Simulation summary

[r2SCAN+rVV10 + harmonic transition-state theory on rescaled r2SCAN geometries and vibrations] Ir1 Si1 [Pnma], I_i diffusion, in its stable configuration I displaces Si and occupies its site, along [001], where diffusion is fastest, I2 pressure of 1 bar, dilute limit assumed, compound formation neglected (remark: not checked against measurements; the lowest interstitial has a host atom off its site, which may take a high barrier to reach; the small cell strains the interstitial, raising its energy; the small cell strains the saddle, raising its energy; one saddle of the network is mostly a move of host atoms, with an assumed prefactor; a lower path may have been missed; reaching this path from the most stable site may cost more): log₁₀[Φ/(atoms m⁻¹ s⁻¹)] at 100 °C = -101.6, log₁₀[Φ/(atoms m⁻¹ s⁻¹)] at 400 °C = -48.7, log₁₀[Φ/(atoms m⁻¹ s⁻¹)] at 800 °C = -24.1
[r2SCAN+rVV10 + harmonic transition-state theory on rescaled r2SCAN geometries and vibrations] N1 Zr1 [Fm-3m], B_i diffusion, lowest-energy state has B occupying a N site with that N displaced, partial pressures of B2H6 and H2 both 1 bar, assuming dilute solution and no compound (remark: not checked against measurements): log₁₀[Φ/(atoms m⁻¹ s⁻¹)] at 100 °C = -54.4, log₁₀[Φ/(atoms m⁻¹ s⁻¹)] at 400 °C = -17.7, log₁₀[Φ/(atoms m⁻¹ s⁻¹)] at 800 °C = -0.6
[r2SCAN+rVV10 + harmonic transition-state theory on rescaled r2SCAN geometries and vibrations] Pt [Fm-3m], He_i diffusion, exposed to helium at 1 bar, assuming the solute remains dilute and no compound precipitates (remark: not checked against measurements; run without spin, though r2SCAN would give the crystal moments; in at least one functional the barrier is too small to resolve; rough, as the barrier is comparable to kT): log₁₀[Φ/(atoms m⁻¹ s⁻¹)] at 100 °C = -52.9, log₁₀[Φ/(atoms m⁻¹ s⁻¹)] at 400 °C = -22.0, log₁₀[Φ/(atoms m⁻¹ s⁻¹)] at 800 °C = -7.6
[r2SCAN + harmonic transition-state theory] Os [P6_3/mmc], N_i diffusion, parallel to [001] (fastest direction), N2 pressure of 1 bar, dilute-solution approximation, ignoring compound precipitation (remark: this method missed its lab check on diffusivities; reaching this path from the most stable site may cost more): log₁₀[Φ/(atoms m⁻¹ s⁻¹)] at 100 °C = -42.8, log₁₀[Φ/(atoms m⁻¹ s⁻¹)] at 400 °C = -15.8, log₁₀[Φ/(atoms m⁻¹ s⁻¹)] at 800 °C = -3.2
[RPBE + harmonic transition-state theory on rescaled r2SCAN geometries and vibrations] NbAl3 [I4/mmm], B migration by the interstitial mechanism, in the fastest direction, nearly isotropic, under 1 bar each of B2H6 and H2, as if the solution stayed dilute and no compound formed (remark: not checked against measurements): log₁₀[Φ/(atoms m⁻¹ s⁻¹)] at 100 °C = -21.1, log₁₀[Φ/(atoms m⁻¹ s⁻¹)] at 400 °C = 0.8, log₁₀[Φ/(atoms m⁻¹ s⁻¹)] at 800 °C = 11.2
[r2SCAN + harmonic transition-state theory] Si2 Zr1 [Cmcm], S_i diffusion, in its stable configuration S displaces Si and occupies its site, along [100], where diffusion is fastest, H2S and H2 partial pressures of 1 bar each, dilute limit assumed, compound formation neglected (remark: not checked against measurements; one saddle of the network is mostly a move of host atoms, with an assumed prefactor): log₁₀[Φ/(atoms m⁻¹ s⁻¹)] at 100 °C = -40.2, log₁₀[Φ/(atoms m⁻¹ s⁻¹)] at 400 °C = -13.5, log₁₀[Φ/(atoms m⁻¹ s⁻¹)] at 800 °C = -1.0
[PBEsol + harmonic transition-state theory on rescaled r2SCAN geometries and vibrations] O2 Ru1 [P4_2/mnm], P_i diffusion, direction of maximum diffusivity, lying in (001), in 1 bar PH3 + 1 bar H2, extrapolated from the dilute limit ignoring compound formation (remark: not checked against measurements; run without spin, though r2SCAN would give the crystal moments; one saddle of the network is mostly a move of host atoms, with an assumed prefactor; a lower path may have been missed): log₁₀[Φ/(atoms m⁻¹ s⁻¹)] at 100 °C = -5.8
[r2SCAN + harmonic transition-state theory] N2 Ta1 Ti1 [I4_1/amd], F_i diffusion, approximately isotropic, value for the fastest direction, F2 gas at 1 bar, hypothetical dilute solid solution with no compound phases (remark: not checked against measurements; the real crystal is probably full of vacancies, unlike this ideal one): log₁₀[Φ/(atoms m⁻¹ s⁻¹)] at 100 °C = -11.4, log₁₀[Φ/(atoms m⁻¹ s⁻¹)] at 400 °C = 1.8, log₁₀[Φ/(atoms m⁻¹ s⁻¹)] at 800 °C = 8.0
[PBEsol + harmonic transition-state theory on rescaled r2SCAN geometries and vibrations] C1 W1 [P-6m2], S_i diffusion, stable site: S in place of C, C pushed out, fastest path inside the (001) plane, 1 bar partial pressure of S2, dilute, no compound forming (remark: not checked against measurements; the small cell strains the saddle, raising its energy; a lower path may have been missed): log₁₀[Φ/(atoms m⁻¹ s⁻¹)] at 100 °C = -102.3, log₁₀[Φ/(atoms m⁻¹ s⁻¹)] at 400 °C = -48.9, log₁₀[Φ/(atoms m⁻¹ s⁻¹)] at 800 °C = -24.2
[RPBE + harmonic transition-state theory on rescaled r2SCAN geometries and vibrations] Ni1 Si1 [Pnma], I_i diffusion, in its stable configuration I displaces Si and occupies its site, along [010], where diffusion is fastest, HI and H2 partial pressures of 1 bar each, dilute limit assumed, compound formation neglected (remark: not checked against measurements; the lowest interstitial has a host atom off its site, which may take a high barrier to reach; the small cell strains the interstitial, raising its energy; the small cell strains the saddle, raising its energy; one saddle of the network is mostly a move of host atoms, with an assumed prefactor): log₁₀[Φ/(atoms m⁻¹ s⁻¹)] at 100 °C = -97.9, log₁₀[Φ/(atoms m⁻¹ s⁻¹)] at 400 °C = -46.8, log₁₀[Φ/(atoms m⁻¹ s⁻¹)] at 800 °C = -23.1
[r2SCAN+rVV10 + harmonic transition-state theory on rescaled r2SCAN geometries and vibrations] Rh1 Si1 [Pnma], I_i diffusion, in its stable configuration I displaces Si and occupies its site, along [010], where diffusion is fastest, I2 pressure of 1 bar, dilute limit assumed, compound formation neglected (remark: not checked against measurements; the lowest interstitial has a host atom off its site, which may take a high barrier to reach; the small cell strains the interstitial, raising its energy; the small cell strains the saddle, raising its energy; one saddle of the network is mostly a move of host atoms, with an assumed prefactor; a lower path may have been missed): log₁₀[Φ/(atoms m⁻¹ s⁻¹)] at 100 °C = -101.8, log₁₀[Φ/(atoms m⁻¹ s⁻¹)] at 400 °C = -49.0, log₁₀[Φ/(atoms m⁻¹ s⁻¹)] at 800 °C = -24.4
[PBEsol + harmonic transition-state theory on rescaled r2SCAN geometries and vibrations] PtAl2 [Fm-3m], F migration by the interstitial mechanism, under 1 bar of F2, as if the solution stayed dilute and no compound formed (remark: not checked against measurements; the lowest interstitial has a host atom off its site, which may take a high barrier to reach; in the undisturbed crystal it would dissolve less, bind to vacancies more strongly and perhaps move faster; an unconverged hop may be higher; reaching this path from the most stable site may cost more; beyond the dilute limit, so only a formal value): log₁₀[Φ/(atoms m⁻¹ s⁻¹)] at 100 °C = 38.7, log₁₀[Φ/(atoms m⁻¹ s⁻¹)] at 400 °C = 29.6, log₁₀[Φ/(atoms m⁻¹ s⁻¹)] at 800 °C = 25.5
[PBEsol + harmonic transition-state theory on rescaled r2SCAN geometries and vibrations] Pd [Fm-3m], I migration by the interstitial mechanism, under 1 bar each of HI and H2, as if the solution stayed dilute and no compound formed (remark: not checked against measurements; run without spin, though r2SCAN would give the crystal moments; the small cell strains the interstitial, raising its energy; the small cell strains the saddle, raising its energy; one saddle of the network is mostly a move of host atoms, with an assumed prefactor): log₁₀[Φ/(atoms m⁻¹ s⁻¹)] at 100 °C = -52.2, log₁₀[Φ/(atoms m⁻¹ s⁻¹)] at 400 °C = -20.9, log₁₀[Φ/(atoms m⁻¹ s⁻¹)] at 800 °C = -6.3
[r2SCAN+rVV10 + harmonic transition-state theory on rescaled r2SCAN geometries and vibrations] Al3 Sc1 [Pm-3m], S_i diffusion, P_S2 = 1 bar, hypothetical dilute solution with compound formation suppressed (remark: not checked against measurements): log₁₀[Φ/(atoms m⁻¹ s⁻¹)] at 400 °C = 1.0
[PBEsol + harmonic transition-state theory on rescaled r2SCAN geometries and vibrations] C1 Ta1 [Fm-3m], Br_i diffusion, ground state Br on a C site with the C atom pushed out, 1 bar Br2, dilute limit, no compound formation (remark: not checked against measurements; the small cell strains the interstitial, raising its energy; the small cell strains the saddle, raising its energy; a lower path may have been missed): log₁₀[Φ/(atoms m⁻¹ s⁻¹)] at 100 °C = -182.2, log₁₀[Φ/(atoms m⁻¹ s⁻¹)] at 400 °C = -93.4, log₁₀[Φ/(atoms m⁻¹ s⁻¹)] at 800 °C = -52.1
[r2SCAN + harmonic transition-state theory] WN [Pm-3m], F migration by the interstitial mechanism, at rest F takes a site of N and pushes that atom out, under 1 bar of F2, as if the solution stayed dilute and no compound formed (remark: not checked against measurements; the lowest interstitial has a host atom off its site, which may take a high barrier to reach; in the undisturbed crystal it would dissolve less, bind to vacancies much more strongly and perhaps move faster; a lower path may have been missed; reaching this path from the most stable site may cost more; beyond the dilute limit, so only a formal value): log₁₀[Φ/(atoms m⁻¹ s⁻¹)] at 800 °C = 1.6
[RPBE + harmonic transition-state theory on rescaled r2SCAN geometries and vibrations] C1 Ti1 [Fm-3m], Cl_i diffusion, ground state Cl on a C site with the C atom pushed out, 1 bar Cl2, dilute limit, no compound formation (remark: not checked against measurements; the lowest interstitial has a host atom off its site, which may take a high barrier to reach; the small cell strains the saddle, raising its energy; a lower path may have been missed): log₁₀[Φ/(atoms m⁻¹ s⁻¹)] at 100 °C = -103.3, log₁₀[Φ/(atoms m⁻¹ s⁻¹)] at 400 °C = -48.8, log₁₀[Φ/(atoms m⁻¹ s⁻¹)] at 800 °C = -23.5
[PBEsol + harmonic transition-state theory on rescaled r2SCAN geometries and vibrations] Nb4N3 [I4/mmm], H migration by the interstitial mechanism, no tunneling, in the fastest direction, within the (001) plane, under 1 bar of H2, as if the solution stayed dilute and no compound formed (remark: not checked against measurements; a lower path may have been missed; beyond the dilute limit, so only a formal value): log₁₀[Φ/(atoms m⁻¹ s⁻¹)] at 100 °C = -16.4, log₁₀[Φ/(atoms m⁻¹ s⁻¹)] at 400 °C = -0.2, log₁₀[Φ/(atoms m⁻¹ s⁻¹)] at 800 °C = 7.3
[RPBE + harmonic transition-state theory on rescaled r2SCAN geometries and vibrations] TiAlN2 [I41/amd], Cl migration by the interstitial mechanism, at rest Cl takes a site of N and pushes that atom out, in the fastest direction, within the (001) plane, under 1 bar of Cl2, as if the solution stayed dilute and no compound formed (remark: not checked against measurements; the small cell strains the interstitial, raising its energy; the small cell strains the saddle, raising its energy; a lower path may have been missed): log₁₀[Φ/(atoms m⁻¹ s⁻¹)] at 100 °C = -125.2, log₁₀[Φ/(atoms m⁻¹ s⁻¹)] at 400 °C = -61.8, log₁₀[Φ/(atoms m⁻¹ s⁻¹)] at 800 °C = -32.4
[r2SCAN + harmonic transition-state theory] Mo1 Si2 [I4/mmm], Cl_i diffusion, Cl takes an Si lattice site and ejects that atom along the path, in the (001) plane along its fastest direction, under 1 bar of Cl2 gas, ideal dilute solution with no compound formed (remark: not checked against measurements; one saddle of the network is mostly a move of host atoms, with an assumed prefactor): log₁₀[Φ/(atoms m⁻¹ s⁻¹)] at 100 °C = -111.0, log₁₀[Φ/(atoms m⁻¹ s⁻¹)] at 400 °C = -53.5, log₁₀[Φ/(atoms m⁻¹ s⁻¹)] at 800 °C = -26.9
[RPBE + harmonic transition-state theory on rescaled r2SCAN geometries and vibrations] W [Pm-3n], Cl migration by the interstitial mechanism, under 1 bar of Cl2, as if the solution stayed dilute and no compound formed (remark: not checked against measurements): log₁₀[Φ/(atoms m⁻¹ s⁻¹)] at 100 °C = -82.9, log₁₀[Φ/(atoms m⁻¹ s⁻¹)] at 400 °C = -38.1, log₁₀[Φ/(atoms m⁻¹ s⁻¹)] at 800 °C = -17.3
[r2SCAN + harmonic transition-state theory] TiSi [Pnma], Ar migration by the interstitial mechanism, in the fastest direction, along [010], under 1 bar of Ar, as if the solution stayed dilute and no compound formed (remark: not checked against measurements; the small cell strains the interstitial, raising its energy; the small cell strains the saddle, raising its energy; one hop wasn't confirmed by a DFT saddle, so a barrier may be higher): log₁₀[Φ/(atoms m⁻¹ s⁻¹)] at 100 °C = -143.4, log₁₀[Φ/(atoms m⁻¹ s⁻¹)] at 400 °C = -72.7, log₁₀[Φ/(atoms m⁻¹ s⁻¹)] at 800 °C = -39.9
[RPBE + harmonic transition-state theory on rescaled r2SCAN geometries and vibrations] Au [Fm-3m], N_i diffusion, P_N2 = 1 bar, hypothetical dilute solution with compound formation suppressed (remark: the same calculation in r2SCAN missed its lab check on diffusivities): log₁₀[Φ/(atoms m⁻¹ s⁻¹)] at 100 °C = -44.9, log₁₀[Φ/(atoms m⁻¹ s⁻¹)] at 400 °C = -16.7, log₁₀[Φ/(atoms m⁻¹ s⁻¹)] at 800 °C = -3.5
[r2SCAN+rVV10 + harmonic transition-state theory on rescaled r2SCAN geometries and vibrations] C1 Mo2 [Pbcn], F_i diffusion, parallel to [001] (fastest direction), F2 pressure of 1 bar, dilute-solution approximation, ignoring compound precipitation (remark: not checked against measurements): log₁₀[Φ/(atoms m⁻¹ s⁻¹)] at 100 °C = 7.8, log₁₀[Φ/(atoms m⁻¹ s⁻¹)] at 400 °C = 12.2, log₁₀[Φ/(atoms m⁻¹ s⁻¹)] at 800 °C = 14.3